Calculated properties

| crystal | case | theory | remark | result |
|---|---|---|---|---|
| amorphous phase of InGaZnO₄ (3 K/ps quench) | Zn atom (bonded to 4 O at 1.86 to 2.12 Å), no defects, quench #1 | LAK on r²SCAN geometries | such values missed their lab check; a learned potential made the glass | ⁶⁷Zn quadrupole coupling constant (C_Q) 33.5 MHz |
| amorphous In-Zn-O with In:Zn = 1:3 | Zn atom (bonded to 3 O; to 4 O without the defect; 2.39 Å from the defect) at an O vacancy holding one H (charge +1; as H on metal; the missing O was bonded to 4 Zn; nearest metals Zn at 1.7 Å, Zn at 2.0 Å, Zn at 2.4 Å, Zn at 2.6 Å and Zn at 3.4 Å) | LAK on r²SCAN geometries | such values missed their lab check; a learned potential made the glass; includes a lasting rearrangement of the glass | ⁶⁷Zn quadrupole coupling constant (C_Q) 51.0 MHz |
| amorphous In-Zn-O with In:Zn = 1:1 | Zn atom (bonded to 5 O at 2.06 to 2.22 Å), no defects, quench #2 | LAK on r²SCAN geometries | such values missed their lab check; a learned potential made the glass | ⁶⁷Zn quadrupole coupling constant (C_Q) 24.3 MHz |
| amorphous In-Ga-Zn oxide (In:Ga:Zn = 1:1:4) | Zn atom (bonded to 5 O; 3.52 Å from the defect) at an O vacancy holding one H (charge +1; as H on metal; the missing O was bonded to 1 In, 1 Ga and 1 Zn; nearest metals In at 1.8 Å, Zn at 2.5 Å, Ga at 2.6 Å, In at 3.2 Å and Zn at 3.4 Å) | LAK on r²SCAN geometries | such values missed their lab check; a learned potential made the glass; the sign means little, as η is near 1 | ⁶⁷Zn quadrupole coupling constant (C_Q) 23.3 MHz |
| amorphous Ga-Zn-O with Ga:Zn = 1:1 | Zn atom (bonded to 5 O; to 4 O without the defect; 2.44 Å from the defect) at interstitial H (charge -1; as a hydroxyl; nearest metals Ga at 2.4 Å, Zn at 2.4 Å, Ga at 2.7 Å, Ga at 2.8 Å and Ga at 2.8 Å) | r²SCAN | such values missed their lab check; a learned potential made the glass; metals trap two of the electrons, and in HSE06 such forms are almost never as stable as charge +1; includes a lasting rearrangement of the glass | ⁶⁷Zn quadrupole coupling constant (C_Q) 22.0 MHz; asymmetry parameter of the nuclear quadrupole interaction 0.46 |
| amorphous In-Ga-Zn oxide (In:Ga:Zn = 1:3:6) | Zn atom (bonded to 4 O at 1.92 to 2.17 Å), defect-free, quenched sample 3 | LAK on r²SCAN geometries | such values missed their lab check; a learned potential made the glass | ⁶⁷Zn quadrupole coupling constant (C_Q) 30.4 MHz |
| amorphous In-Ga-Zn oxide (In:Ga:Zn = 4:2:3) | Zn atom (bonded to 4 O at 1.93 to 2.02 Å), defect-free, quenched sample 3 | r²SCAN with semicore states | such values missed their lab check; a learned potential made the glass | ⁶⁷Zn quadrupole coupling constant (C_Q) 35.7 MHz |
| amorphous In-Zn-O with In:Zn = 1:5 | Zn atom (bonded to 3 O; 1.66 Å from the defect) at an O vacancy (charge 0; the missing O was bonded to 1 In and 4 Zn; nearest metals Zn at 1.7 Å, Zn at 1.7 Å, In at 2.3 Å, Zn at 2.3 Å and Zn at 2.4 Å) | LAK on r²SCAN geometries | such values missed their lab check; a learned potential made the glass; it may ionize in a larger cell; the sign means little, as η is near 1 | ⁶⁷Zn quadrupole coupling constant (C_Q) 17.7 MHz |
| amorphous multicomponent oxide with In, Ga and Zn cations in a mole ratio of 3:1:2 | Zn atom (bonded to 5 O at 1.90 to 2.35 Å), no defects, quench #3 | HSE06 on r²SCAN geometries | such values missed their lab check; a learned potential made the glass | ⁶⁷Zn quadrupole coupling constant (C_Q) -28.6 MHz |
| amorphous In-Zn-O with In:Zn = 1:2 | Zn atom (bonded to 5 O at 1.96 to 2.21 Å), no defects, quench #1 | r²SCAN | such values missed their lab check; a learned potential made the glass | ⁶⁷Zn quadrupole coupling constant (C_Q) 12.6 MHz; asymmetry parameter of the nuclear quadrupole interaction 0.73 |